Ta₄AuSiC₂ (space group P6̄m2, hexagonal) was studied in r2SCAN+D3(BJ), where its formation energy equals -0.56 eV per atom.
Within r2SCAN+SOC, HfPdCu (space group I4mm) (remark: doubtful: it includes the strain energy of another functional's geometry) is found to have a formation energy of -0.55 eV per atom.